{"formula": "InGaF₆", "sg": "R3̄, #148", "xc": "r2SCAN meta-GGA", "formation energy from the elements [eV per atom]": -2.86}
{"formula": "AcHg2In", "sg": "Fm-3m", "xc": "r2SCAN meta-GGA", "formation energy from the elements [eV per atom]": -0.53}
{"formula": "RbScCl₃", "sg": "P6₃/mmc, #194", "xc": "HSEsol", "formation energy from the elements [eV per atom]": -2.15}
{"formula": "PaCuPO", "sg": "P4/nmm", "xc": "r2SCAN meta-GGA", "formation energy from the elements [eV per atom]": -1.95}
{"formula": "ThCo2Be2", "sg": "I4/mmm", "xc": "DFT (PBE)", "formation energy from the elements [eV per atom]": -0.26}
{"formula": "Cu₂GeTe₃", "sg": "Imm2, #44", "xc": "r2SCAN+rVV10", "formation energy from the elements [eV per atom]": -0.10, "experiment": "Cu2GeTe3 (phase not stated): formation enthalpy = -92 kJ/mol (298 K, EMF)"}
{"formula": "N₂S₃Cl₂", "sg": "P1, #1", "xc": "r2SCAN+D4", "formation energy from the elements [eV per atom]": 0.18}
{"formula": "Pb₂TiO₃(CO₃)", "sg": "R3̄, #148", "xc": "r2SCAN meta-GGA", "formation energy from the elements [eV per atom]": -1.95}
{"formula": "RbZn₄GaAs₄", "sg": "I4̄m2, #119", "xc": "r2SCAN meta-GGA", "formation energy from the elements [eV per atom]": -0.34}
{"formula": "YRe4B4", "sg": "P42/nmc", "xc": "r2SCAN meta-GGA", "formation energy from the elements [eV per atom]": -0.22}
{"formula": "Ba₂CoMnO₆", "sg": "Cmc2₁, #36", "xc": "r2SCAN+U", "formation energy from the elements [eV per atom]": -2.20}
{"formula": "M'-TmTaO₄", "xc": "r2SCAN meta-GGA", "formation energy from the elements [eV per atom]": -3.60}
{"formula": "Cs2CaMgF6", "sg": "Fm-3m", "xc": "HSE06 hybrid DFT", "formation energy from the elements [eV per atom]": -3.45}
{"formula": "CsBiP2S6", "sg": "Pc", "xc": "r2SCAN+rVV10", "formation energy from the elements [eV per atom]": -0.60}
{"formula": "U3Si2B4", "sg": "Cmmm", "xc": "r2SCAN meta-GGA", "formation energy from the elements [eV per atom]": -0.41}
{"formula": "calcite-type VBO₃", "xc": "r2SCAN+rVV10", "formation energy from the elements [eV per atom]": -2.69}